Simulation summary

## the reaction CHCO* → CHC* + O* on Ru(10-15)
harmonic transition-state theory on optB88-vdW//rev-vdW-DF2 results
remark: the same calculation in rev-vdW-DF2 missed its lab check on barriers
log₁₀ of the forward rate constant kf (s⁻¹) at 200 °C: 5.8
log₁₀ of the forward rate constant kf (s⁻¹) at 300 °C: 7.0
log₁₀ of the forward rate constant kf (s⁻¹) at 400 °C: 7.9
log10 of the site-normalized backward rate constant in s⁻¹ at unit coverages, 300 °C: -4.1

## Al(CH3)2* + MoO2Br2* → Al(CH3)2Br* + MoO2Br* on Mo(111)
harmonic transition-state theory on r²SCAN+rVV10//rev-vdW-DF2 results
remark: the same calculation in rev-vdW-DF2 missed its lab check on barriers; the barrier may be too low, as DFT didn't follow the whole path
log10 of the site-normalized forward rate constant in s⁻¹ at unit coverages, 200 °C: 5.0
log10 of the site-normalized forward rate constant in s⁻¹ at unit coverages, 300 °C: 6.2
log10 of the site-normalized forward rate constant in s⁻¹ at unit coverages, 400 °C: 7.1
log10 of the site-normalized backward rate constant in s⁻¹ at unit coverages, 300 °C: 3.1

## C2H4* → 2 CH2* on Si-terminated Mo5Si3(110)
harmonic transition-state theory on RPBE//rev-vdW-DF2 results
log₁₀ of the forward rate constant kf (s⁻¹) at 200 °C: -4.5
log₁₀ of the forward rate constant kf (s⁻¹) at 300 °C: -1.5
log₁₀ of the forward rate constant kf (s⁻¹) at 400 °C: 0.7
log10 of the site-normalized backward rate constant in s⁻¹ at unit coverages, 300 °C: 1.0
log₁₀ of the surface reaction probability per collision from the gas phase at 300 °C: -10.7

## *SiBr → *Br + *Si on TiSi2(111) (C54 phase, Si-terminated)
harmonic transition-state theory on rev-vdW-DF2 results
remark: this method missed its lab check on barriers
log₁₀ of the forward rate constant kf (s⁻¹) at 200 °C: 9.9
log₁₀ of the forward rate constant kf (s⁻¹) at 300 °C: 10.4
log₁₀ of the forward rate constant kf (s⁻¹) at 400 °C: 10.8

## the reaction Al(CH3)2* + WF6* → Al(CH3)2F* + WF5* on W(110)
harmonic transition-state theory on RPBE//rev-vdW-DF2 results
remark: an adsorbed state has a lower form, perhaps behind a barrier; only an estimate, as no saddle converged
log10 of the site-normalized forward rate constant in s⁻¹ at unit coverages, 200 °C: 5.1
log10 of the site-normalized forward rate constant in s⁻¹ at unit coverages, 300 °C: 6.2
log10 of the site-normalized forward rate constant in s⁻¹ at unit coverages, 400 °C: 6.9

## decomposition step of surface-bound cyclic CH(CH3)CH2CH2CH2CH2 to cyclic C(CH3)CH2CH2CH2CH2 plus adsorbed H on Rh(211)
harmonic transition-state theory on r²SCAN+rVV10//rev-vdW-DF2 results
remark: the same calculation in rev-vdW-DF2 missed its lab check on barriers; the slab's lower magnetic state isn't used
log₁₀ of the forward rate constant kf (s⁻¹) at 200 °C: 10.4
log₁₀ of the forward rate constant kf (s⁻¹) at 300 °C: 10.7
log₁₀ of the forward rate constant kf (s⁻¹) at 400 °C: 11.0
log10 of the site-normalized backward rate constant in s⁻¹ at unit coverages, 300 °C: 6.0
log₁₀ of the surface reaction probability per collision from the gas phase at 300 °C: 0.0

## reaction Rh(Me-amd)(CO)2* + H* → Rh(CO)2* + HMe-amd* on Al/Rh-terminated RhAl(110), HMe-amd: N,N'-dimethylacetamidine, Me-amd: N,N'-dimethylacetamidinate
harmonic transition-state theory on r²SCAN+rVV10//rev-vdW-DF2 results
remark: the same calculation in rev-vdW-DF2 missed its lab check on barriers; the saddle is only one stage's, and another may be higher; DFT didn't follow the whole path
log10 of the site-normalized forward rate constant in s⁻¹ at unit coverages, 200 °C: 0.4
log10 of the site-normalized forward rate constant in s⁻¹ at unit coverages, 300 °C: 2.7
log10 of the site-normalized forward rate constant in s⁻¹ at unit coverages, 400 °C: 4.4
log10 of the site-normalized backward rate constant in s⁻¹ at unit coverages, 300 °C: 3.4

## the reaction Ni(iPr-amd)2* → Ni(iPr-amd)* + iPr-amd* on Al/Ni-terminated NiAl(110) precovered with 0.6 iPr-amd per nm², 1.64 nm² cell, iPr-amd: N,N'-diisopropylacetamidinate
harmonic transition-state theory on rev-vdW-DF2 results
remark: this method missed its lab check on clean surfaces' barriers; the barrier may be far too high, as the top wasn't joined to the reactant; no saddle, as the path falls straight to the products; may be too fast, as any rise to the separated fragments isn't counted
log₁₀ of the forward rate constant kf (s⁻¹) at 200 °C: 5.5
log₁₀ of the forward rate constant kf (s⁻¹) at 300 °C: 6.0
log₁₀ of the forward rate constant kf (s⁻¹) at 400 °C: 6.4

## elementary step CH3C(CH2)NC(CH3)NC(CH2)CH2* → CH2C(CH2)NC(CH3)NC(CH2)CH2* + H* on the Ni-terminated (100) surface of δ-Ni2Si (axes b < a < c)
harmonic transition-state theory on rev-vdW-DF2 results
remark: this method missed its lab check on barriers
log₁₀ of the forward rate constant kf (s⁻¹) at 200 °C: 6.2
log₁₀ of the forward rate constant kf (s⁻¹) at 300 °C: 7.3
log₁₀ of the forward rate constant kf (s⁻¹) at 400 °C: 8.1
log10 of the site-normalized backward rate constant in s⁻¹ at unit coverages, 300 °C: 8.9

## step in which adsorbed CH2CH and adsorbed O react to give adsorbed CH2C and adsorbed OH on Pt(111)
harmonic transition-state theory on rev-vdW-DF2 results
remark: this method missed its lab check on barriers
log10 of the site-normalized forward rate constant in s⁻¹ at unit coverages, 200 °C: 0.2
log10 of the site-normalized forward rate constant in s⁻¹ at unit coverages, 300 °C: 2.6
log10 of the site-normalized forward rate constant in s⁻¹ at unit coverages, 400 °C: 4.2
log10 of the site-normalized backward rate constant in s⁻¹ at unit coverages, 300 °C: 0.4

## conversion of Al(N(CH3)2)3* and CoCl2* into Al(N(CH3)2)3Cl* and CoCl* on aluminum/cobalt-terminated CoAl(110)
harmonic transition-state theory on optB88-vdW//rev-vdW-DF2 results
remark: the same calculation in rev-vdW-DF2 missed its lab check on barriers; the barrier may be far too high, as the path may not begin at the reactant's lowest pose
log10 of the site-normalized forward rate constant in s⁻¹ at unit coverages, 200 °C: -2.4
log10 of the site-normalized forward rate constant in s⁻¹ at unit coverages, 300 °C: 0.1
log10 of the site-normalized forward rate constant in s⁻¹ at unit coverages, 400 °C: 1.9

## CH3OH(ads) → CH3O(ads) + H(ads) on NiSi(111) with mixed Ni/Si termination
harmonic transition-state theory on RPBE//rev-vdW-DF2 results
log₁₀ of the forward rate constant kf (s⁻¹) at 200 °C: 10.9
log₁₀ of the forward rate constant kf (s⁻¹) at 300 °C: 11.2
log₁₀ of the forward rate constant kf (s⁻¹) at 400 °C: 11.5
log10 of the site-normalized backward rate constant in s⁻¹ at unit coverages, 300 °C: -1.6
log₁₀ of the surface reaction probability per collision from the gas phase at 300 °C: -3.6

## the reaction Ti(NH3)I* → Ti(NH3)* + I* on N/Ti-terminated TiN(100)
harmonic transition-state theory on RPBE//rev-vdW-DF2 results
log₁₀ of the forward rate constant kf (s⁻¹) at 200 °C: 2.6
log₁₀ of the forward rate constant kf (s⁻¹) at 300 °C: 4.6
log₁₀ of the forward rate constant kf (s⁻¹) at 400 °C: 6.0

## reaction Al(acac)(CH3)* → Al(acac)* + CH3* on Al-terminated θ-CuAl2(001) precovered with 10.9 O per nm², 1.46 nm² cell, acac: acetylacetonate
harmonic transition-state theory on r²SCAN+rVV10//rev-vdW-DF2 results
remark: the same calculation in rev-vdW-DF2 missed its lab check on clean surfaces' barriers; the surface itself rearranges; the layer rearranges into a lower form than its reference; the layer has a lower arrangement that the search missed; the barrier may be too high, as the path starts above the reactants' lowest state; counts from the reactant's rearranged layer; the top may be too high, as its layer is in a higher form than the reactant's; may include a further rebuilding of the surface; the path may rise further; only an estimate, as no saddle converged
log₁₀ of the forward rate constant kf (s⁻¹) at 200 °C: -4.8
log₁₀ of the forward rate constant kf (s⁻¹) at 300 °C: -2.3
log₁₀ of the forward rate constant kf (s⁻¹) at 400 °C: -0.5

## *AlH2 → *AlH + *H on RuAl(100) (Al-terminated)
harmonic transition-state theory on optB88-vdW//rev-vdW-DF2 results
remark: the same calculation in rev-vdW-DF2 missed its lab check on barriers
log₁₀ of the forward rate constant kf (s⁻¹) at 200 °C: 5.2
log₁₀ of the forward rate constant kf (s⁻¹) at 300 °C: 6.6
log₁₀ of the forward rate constant kf (s⁻¹) at 400 °C: 7.5
log10 of the site-normalized backward rate constant in s⁻¹ at unit coverages, 300 °C: 10.0

## the reaction SiOCH3* → CH3O* + Si* on Si-terminated HfSi(210) (axes b < c < a)
harmonic transition-state theory on optB88-vdW//rev-vdW-DF2 results
remark: the same calculation in rev-vdW-DF2 missed its lab check on barriers
log₁₀ of the forward rate constant kf (s⁻¹) at 200 °C: 9.0
log₁₀ of the forward rate constant kf (s⁻¹) at 300 °C: 9.8
log₁₀ of the forward rate constant kf (s⁻¹) at 400 °C: 10.3
log10 of the site-normalized backward rate constant in s⁻¹ at unit coverages, 300 °C: 6.7

## the reaction HCHO* → HCO* + H* on Sc/Si-terminated ScSi(010) (axes c < a < b)
harmonic transition-state theory on optB88-vdW//rev-vdW-DF2 results
remark: the same calculation in rev-vdW-DF2 missed its lab check on barriers
log₁₀ of the forward rate constant kf (s⁻¹) at 200 °C: 4.7
log₁₀ of the forward rate constant kf (s⁻¹) at 300 °C: 6.2
log₁₀ of the forward rate constant kf (s⁻¹) at 400 °C: 7.3
log₁₀ of the surface reaction probability per collision from the gas phase at 300 °C: 0.0

## reaction cyclo[C(CF3)CHC(CF3)OSiO]* → SiOC(CF3)(CHC(CF3)(O))* on Ir(211)
harmonic transition-state theory on optB88-vdW//rev-vdW-DF2 results
remark: the same calculation in rev-vdW-DF2 missed its lab check on barriers
log₁₀ of the forward rate constant kf (s⁻¹) at 200 °C: 6.3
log₁₀ of the forward rate constant kf (s⁻¹) at 300 °C: 7.4
log₁₀ of the forward rate constant kf (s⁻¹) at 400 °C: 8.2
log10 kr (s⁻¹) for the reverse reaction at 300 °C: 7.9

## surface step SiH4* + Br* ⟶ SiH3* + HBr* on tetragonal WSi2(112) terminated by Si
harmonic transition-state theory on RPBE//rev-vdW-DF2 results
log10 of the site-normalized forward rate constant in s⁻¹ at unit coverages, 200 °C: -4.2
log10 of the site-normalized forward rate constant in s⁻¹ at unit coverages, 300 °C: -1.5
log10 of the site-normalized forward rate constant in s⁻¹ at unit coverages, 400 °C: 0.4
log10 of the site-normalized backward rate constant in s⁻¹ at unit coverages, 300 °C: 4.9

## the reaction CHNH2* → CHNH* + H* on Al-terminated γ-TiAl(110)
harmonic transition-state theory on RPBE//rev-vdW-DF2 results
log₁₀ of the forward rate constant kf (s⁻¹) at 200 °C: 3.2
log₁₀ of the forward rate constant kf (s⁻¹) at 300 °C: 4.9
log₁₀ of the forward rate constant kf (s⁻¹) at 400 °C: 6.1
log10 of the site-normalized backward rate constant in s⁻¹ at unit coverages, 300 °C: 0.3

## the reaction Al(N(CH3)2)2(Cp)* → Al(N(CH3)2)2* + (Cp)* on Al/Ir-terminated IrAl(110)
harmonic transition-state theory on RPBE//rev-vdW-DF2 results
remark: the barrier may be too low, as DFT didn't follow the whole path
log₁₀ of the forward rate constant kf (s⁻¹) at 200 °C: 8.9
log₁₀ of the forward rate constant kf (s⁻¹) at 300 °C: 9.7
log₁₀ of the forward rate constant kf (s⁻¹) at 400 °C: 10.3
log10 of the site-normalized backward rate constant in s⁻¹ at unit coverages, 300 °C: 4.1
log₁₀ of the surface reaction probability per collision from the gas phase at 300 °C: -0.9

## *CH3NH2 → *CH2NH2 + *H on NbSi2(10-12) (Si-terminated)
harmonic transition-state theory on rev-vdW-DF2 results
remark: this method missed its lab check on barriers; the surface itself rearranges
log₁₀ of the forward rate constant kf (s⁻¹) at 200 °C: 0.2
log₁₀ of the forward rate constant kf (s⁻¹) at 300 °C: 2.3
log₁₀ of the forward rate constant kf (s⁻¹) at 400 °C: 3.8

## HN(CH3)2* ⟶ CH3NHCH2* + H* at the Si-terminated (011) facet of RhSi (MnP structure type, lattice constants b < a < c)
harmonic transition-state theory on optB88-vdW//rev-vdW-DF2 results
remark: the same calculation in rev-vdW-DF2 missed its lab check on barriers
log₁₀ of the forward rate constant kf (s⁻¹) at 200 °C: -2.3
log₁₀ of the forward rate constant kf (s⁻¹) at 300 °C: 0.3
log₁₀ of the forward rate constant kf (s⁻¹) at 400 °C: 2.1
log10 of the site-normalized backward rate constant in s⁻¹ at unit coverages, 300 °C: 4.8
log₁₀ of the surface reaction probability per collision from the gas phase at 300 °C: -3.3

## fragmentation of adsorbed Al(C2H5)3Cl into Al(C2H5)2Cl and C2H5 adspecies on Al-terminated Al3Ta(110)
harmonic transition-state theory on optB88-vdW//rev-vdW-DF2 results
remark: the same calculation in rev-vdW-DF2 missed its lab check on barriers; only an estimate, as no saddle converged
log₁₀ of the forward rate constant kf (s⁻¹) at 200 °C: 8.7
log₁₀ of the forward rate constant kf (s⁻¹) at 300 °C: 9.5
log₁₀ of the forward rate constant kf (s⁻¹) at 400 °C: 10.0
log10 of the site-normalized backward rate constant in s⁻¹ at unit coverages, 300 °C: 5.5